PET-MAD-S 1.6 (machine-learned potential) run on ZrTaSi (I4/mmm), +1.5% shear strain between [001] and [100] finished: energy relative to the unstrained structure = 0.961 meV/atom, stress in shear = 1.167 GPa
CHGNet 0.3.0 (machine-learned potential) run on Cd3HgSb4As4 (R3m), +3% biaxial strain in the (0001) plane (remark: doubtful: it relaxed to a cell whose proportions differ from the given one's by over 8%) finished: energy relative to the unstrained structure = 2.003 meV/atom, mean biaxial stress (tension positive) = 0.385 GPa